Crystal, Space group, Theory, G [GPa], Young's modulus of elasticity [GPa], Poisson's ratio, Density [g/cc], Modulus of hydrostatic compression [GPa], Ranganathan–Ostoja-Starzewski anisotropy index
C3CrSc3, "Cmcm, orthorhombic", r2SCAN, 83.7, 212, 0.26, 3.95, 149, 0.29
Ag2Ba4Pt, "C2/m, monoclinic", r2SCAN, 10.6, 27.2, 0.28, 5.69, 19.2, 0.83
CaNi2ScSi4, "Amm2, orthorhombic", r2SCAN, 62.7, 160, 0.27, 4.17, 116, 0.34
Cu2GeLa2Si, "P-6m2, hexagonal", r2SCAN, 47.8, 121, 0.26, 6.42, 83.9, 0.37
Hf2CSb, P63/mmc, r2SCAN, 62.3, 165, 0.32, 11.8, 153, 2.0
AuPdSr2, "P21/m, monoclinic", r2SCAN, 20.8, 53.6, 0.29, 7.00, 42.8, 0.26
CoIrAl2, Fm-3m, r2SCAN, 100, 258, 0.29, 10, 203, 0.81
CuIr2Zn5, "I4/mmm, tetragonal", r2SCAN, 68.5, 182, 0.33, 12.1, 176, 0.69
Ca2LaNiPt8, "R-3m, rhombohedral", r2SCAN, 66.8, 176, 0.31, 14, 157, 0.23
Al5Au2Sr, "Immm, orthorhombic", r2SCAN, 52.3, 131, 0.25, 6.55, 88.9, 0.06
CaO6Sc2V, "P1, triclinic", r2SCAN+U, 72.9, 191, 0.31, 3.91, 166, 0.30
NaSnSb, P63mc, r2SCAN+rVV10, 16.3, 40.6, 0.25, 4.68, 25.3, 0.65